With transition-state theory on ωB97M-V//r2SCAN+rVV10 with a CCSD(T) cluster correction, we obtain for the reaction S-H* + Si2Cl6 → S-Si(SiCl3)Cl2* + HCl (first ligand exchange; SiCl3 = trichlorosilyl) on 2×1-reconstructed Ge(100) with SH and H sharing each dimer and no alternation of the SH side along the row (1.28 nm² cell) (remark: r2SCAN+rVV10 missed its lab check on barriers) a log10 of the rate of crossing the barrier in s⁻¹ (from the gas at 1 Torr, per free site, 100 °C) of -8.1, a log10 of the rate of crossing the barrier in s⁻¹ (from the gas at 1 Torr, per free site, 200 °C) of -6.5, a log10 of the rate of crossing the barrier in s⁻¹ (from the gas at 1 Torr, per free site, 300 °C) of -5.4, a log10 of the rate of crossing the barrier in s⁻¹ (from the gas at 1 Torr, per free site, 400 °C) of -4.6, a log10 of the rate constant of crossing the barrier in s⁻¹ (from the adsorbed state, 100 °C) of -1.5 and a log10 of the rate constant of crossing the barrier in s⁻¹ (from the adsorbed state, 200 °C) of 1.3.